First-principles data

the (010) arsenopyrite-type AsFeTe surface (9.1 Å film) was studied in hybrid DFT (HSE06), where its calculated lowest direct bandgap equals 1.118 eV.